Calculated properties

Compound; Symmetry; System; Theory; Result
Fe2Rh3Cu; P-3m1; (10-10) surface, 7.2 Å film; MACE-MPA-0 (machine-learned potential); E_surf 1.98 J/m²
sodium thallium iodide Na4TlI5; Immm, no. 71; (010) slab, 13.2 Å film; PBEsol; E_vac − E_CBM 2.12 eV
(100)-oriented AuAsO3 surface; C2/m, no. 12; 7.3 Å film; HISS+SOC; theoretical band gap 1.61 eV
magnesium chromium oxide MgCr2O4; I41/amd, no. 141; point defect Pt(Cr), 1 in 8; PBEsol; substitution energy E_sub 5.32 eV
indium tin iodide InSnI3; Cmcm, no. 63; point defect Cl(I) (site 2 of 2), 1 in 18; r2SCAN; "theoretical width of the largest electronic gap close to EF 1.761 eV; theoretical HOMO-LUMO gap 1.761 eV"
iron boride Fe3B4; Immm, no. 71; (010) slab, 5.9 Å film; PBEsol; "average nearest-neighbor distance 1.864 Å; slab thickness between the outermost nuclei 4.636 Å; separation of the closest pair of atoms 1.662 Å"
Sc2TeSeCl2; C2/c, no. 15; -; PET-MAD-S 1.6+D3(BJ) (machine-learned potential); "G_VRH 13.69 GPa; polycrystalline Young's modulus (Hill) 35.22 GPa; maximum zone-centre vibrational frequency of the computational cell 312.8 1/cm; ScSeCl–ScTeCl mixing energy (Pmmn endmembers as reference) 7.066 meV per atom; polycrystalline Poisson's ratio ν (Hill average) 0.287"
(11-20)-oriented intermetallic HfPdNiAl surface; P-6m2, no. 187; 10.4 Å film; HSE06; E_vac − EF 4.34 eV
Ca2CuO3; Immm; Ge substituting for Cu, 1 in 5; PBEsol; density of electronic states g(E) within roughly 0.4 eV on either side of the Fermi level 0.178 states/eV per atom
Pt3Ge; I4/mcm; -; HSE12s; density of electronic states g(E) within roughly 0.4 eV on either side of the Fermi level 0.241 states/eV per atom
(010)-oriented intermetallic W4Mo4Cr surface; Fmmm, no. 69; 9.3 Å film; r2SCAN; E_vac − EF 4.30 eV
silver manganese selenide AgMnSe2; P-3m1, no. 164; -; PBEsol; "polycrystalline longitudinal sound velocity 3.667 km/s; speed of sound (shear waves, polycrystal) 1.390 km/s; Debye temperature from elastic constants 175.5 K"